Simulation summary

ωB97X-D3(BJ) predicts that the gas-phase ligand exchange TaH3F2 + AlH3 → TaH4F + AlH2F has a Ta-F distance (reacting bond in the first reactant) of 1.86 Å, a Ta-F Mayer bond order (reacting bond in the first reactant) of 1.06, a Hirshfeld charge on the Ta in the first reactant of 0.73 e, a Al-H distance (reacting bond in the second reactant) of 1.59 Å, a Al-H Mayer bond order (reacting bond in the second reactant) of 0.95 and a Hirshfeld charge on the Al in the second reactant of 0.49 e.
HSE06 (partly with r2SCAN force constants) + T-matrix and Boltzmann transport gives a substitutional cerium impurity at the zinc site in rhombohedral ZnInGaO₄ (space group R3m) (ordered host, 1×10²⁰ defects per cm³ in charge state +2, excluding free-carrier scattering) (remark: the same calculation in r2SCAN missed its lab check on dopants that give free carriers; the real, disordered material conducts heat much less well) a mean phonon-defect scattering rate from the mass change alone (0.5 THz) of 0.0068 ns⁻¹, a mean phonon-defect scattering rate from the mass change alone (1 THz) of 0.13 ns⁻¹, a mean phonon-defect scattering rate from the mass change alone (1.5 THz) of 1.0 ns⁻¹, a mean phonon-defect scattering rate from the mass change alone (2 THz) of 6.1 ns⁻¹, a mean phonon-defect scattering rate from the mass change alone (3 THz) of 35 ns⁻¹ and a mean phonon-defect scattering rate from the mass change alone (4 THz) of 45 ns⁻¹.
G0W0@ωB97X-D3(BJ)//ωB97X-D3(BJ) gives gaseous RuF2(CO)4 (name: tetracarbonyldifluororuthenium) (remark: not checked against measurements) a binding energy of occupied level 1 (counted from the highest, with levels of like energy grouped) of 10.0 eV, a binding energy of occupied level 2 (counted from the highest, with levels of like energy grouped) of 10.6 eV, a binding energy of occupied level 3 (counted from the highest, with levels of like energy grouped) of 11.8 eV, a binding energy of occupied level 4 (counted from the highest, with levels of like energy grouped) of 12.6 eV, a binding energy of occupied level 5 (counted from the highest, with levels of like energy grouped) of 12.8 eV and a binding energy of occupied level 6 (counted from the highest, with levels of like energy grouped) of 12.9 eV.
HSE gives a pair made of a substitutional scandium impurity at the aluminum site and a substitutional zirconium impurity at the aluminum site in wurtzite AlN (ground-state configuration in each charge state) (remark: its two charges lie on unlike sites or axes; not checked against measurements) a transition level above the valence band top at a hydrostatic volume change of -1.5% (0/-1) of 4.781 eV, a transition level above the valence band top at a hydrostatic volume change of +1.5% (0/-1) of 4.773 eV, a transition level above the valence band top at -2% biaxial strain in the (001) plane (0/-1) of 5.258 eV, a transition level above the valence band top at +2% biaxial strain in the (001) plane (0/-1) of 4.368 eV, a transition level above the valence band top at -1% strain under uniaxial stress along [100] in the most favourable orientation (0/-1) of 4.883 eV and a transition level above the valence band top at +1% strain under uniaxial stress along [100] in the most favourable orientation (0/-1) of 4.713 eV.